First-principles data

Calculations on the reaction Hf* + F* + Hacac(g) → Hf(acac)* + HF(g) at a top Hf atom (originally bonded to 6 F) on glassy HfF4 (1.39 nm^2 surface supercell) with RPBE//r2SCAN+rVV10 (remark: not checked against measurements; one site of one small amorphous model) yield a reaction energy for uptake of the ligand of -0.19 eV. Calculations on the reaction AlH(CH3)2Cl* → AlH(CH3)Cl* + CH3* on Al-terminated Al3Ti(110) with optB88-vdW//rev-vdW-DF2 (remark: this method puts whole depositions too far uphill) yield a ΔrE for separately adsorbed species of -0.10 eV. Calculations on CH3CHCH2/t-MoSi2(112) (Si-terminated) with detailed balance with unit sticking on rev-vdW-DF2 (remark: this method missed its lab check on binding energies) yield a log10 k_des (s⁻¹) at 200 °C of 5.1, a log10 k_des (s⁻¹) at 300 °C of 7.3 and a log10 k_des (s⁻¹) at 400 °C of 8.9. With RPBE on rescaled r2SCAN geometries, we obtain for a free-standing 0.47 nm thick (10-10) film of Os [P63/mmc] (4 atomic layers, both faces Os-terminated and cut 0.79 Å above the next layer) (remark: not checked against measurements) an excess energy with respect to bulk at 0 K of 1.112 eV per atom and an effective surface energy γ_eff at 0 K (excess energy per nominal area) of 2.96 J/m². Calculations on an extra Al atom in amorphous TaB2 (relaxed from the largest voids, mean over sites) with PBEsol on r2SCAN geometries (remark: the same calculation in r2SCAN missed its lab check; a learned potential made the glass; other atoms move most in some hops; the glass settled further at some sites; single hops understate the barrier to diffusion) yield a migration barrier of the lowest-energy single hop, relative to its starting site of 2.14 eV and a solution energy at the easiest hop's saddle against bulk Al of 2.38 eV. With ωB97X-D3(BJ), we obtain for gaseous HfF4(NHMe2)⁻ (doublet, anion of: (dimethylamine)tetrafluorohafnium) (remark: the ion is at best metastable) a maximum F-Hf-N angle of 173 °. With rev-vdW-DF2//r2SCAN+rVV10, we obtain for the reaction Ru(tmm)(CO)3 → Ru(tmm)(CO)2* + CO (Ru(tmm)(CO)3 = tricarbonyl(trimethylenemethane)ruthenium) at a full inhibitor layer of pivalic acid (bound by tBuCOOH + OH* → C5H9O2* + H2O; 2.8 per nm²) on amorphous SiO2 with 4.1 OH per nm² (1.45 nm² cell) (remark: not checked against measurements; one patch of a glass that a learned potential made; the slab has a lower form) an apparent barrier (transition state vs. separated reactants) of 2.19 eV, an activation barrier from the adsorbed state of 2.75 eV, a change in transition-state energy on inhibition, inhibited minus uninhibited, most favourable site on each surface of 1.11 eV, a reaction energy to the adsorbed products, relative to the separated reactants of 1.97 eV and a ΔE_rxn (separated reactants → separated products) of 1.85 eV. With scalar-relativistic LDA, we obtain for a two-atom system of uncharged Sc and Zr in free space (lowest electronic state obtained, classical binary collision, repulsive part of the potential only, energy in the centre-of-mass frame) (remark: not checked against measurements) a momentum transfer cross-section σmt at a collision energy of 100 eV of 3.95 Å², a momentum transfer cross-section σmt at a collision energy of 300 eV of 2.45 Å², a momentum transfer cross-section σmt at a collision energy of 1000 eV of 1.29 Å² and a momentum transfer cross-section σmt at a collision energy of 3000 eV of 0.631 Å².